{"compound": "substrate-free ZrO2 film 5 cation layers thick, cut parallel to the (211) plane of the antipolar Pbca crystal", "system": "reference cell for hkl: 10.1 × 5.3 × 5.1 Å, adsorbate loading per face: 4 H2O per 91 Å²", "method": "r2SCAN on r2SCAN+rVV10 geometries", "remark": "not checked against measurements", "ΔE vs. bulk m-phase (P21/c) and free H2O at 0 K [meV per cation]": 126.4, "bulk energy difference ΔE, parent phase minus monoclinic (P21/c) phase [meV per cation]": 39.8}